Computed values

WCu5(10-10) surface (P6_322), 11.6 Å film | MACE-MPA-0 (machine-learned potential) | surface energy σ 2.07 J m⁻²
IrCuAl2(110) surface (Cmme), 10.8 Å film | PET-OMat-S (machine-learned potential) | surface energy σ 1.53 J m⁻²
CsCl-type YIr(110) surface, 19.1 Å film | DFT-LDA (remark: doubtful: it includes the strain energy of another functional's geometry) | surface energy σ 1.97 J m⁻²
wurtzite cadmium(II) selenide(10-10) surface, 7.6 Å film | DFT (PBEsol) (remark: doubtful: it includes the strain energy of another functional's geometry) | surface energy σ 0.29 J m⁻²
Cu3Al2 (C2/m), (001) surface, 4.2 Å film | PBE+D3(BJ) (remark: doubtful: it includes the strain energy of another functional's geometry) | surface energy σ 2.08 J m⁻²
CoAgCu (P3m1), (11-20) surface, 4.0 Å film | DFT (PBEsol) (remark: not the ground state) | surface energy σ 1.61 J m⁻²
TiW4(110) surface (C2/m), 8.4 Å film | PW91 | surface energy σ 3.51 J m⁻²
FeTaN2 (P-6m2), (11-20) surface, 4.4 Å film | MACE-MPA-0 (machine-learned potential) | surface energy σ 1.57 J m⁻²